Crystal, Case, Theory, "As–Si distance for the bond formed in the reaction, in the product [angstrom]", "Cl–Si distance for the bond formed in the reaction, in the product [angstrom]"
"Si(001)-(2×1):H surface with SB steps of the rebonded type, bare only at the reaction site", "reaction AsCl3(g) → AsCl2* + Cl* (dissociative adsorption) at two neighbouring rebonded atoms at a step's foot (bare Si and bare Si), 4.73 nm² slab cell", r2SCAN+rVV10, 2.44, 2.09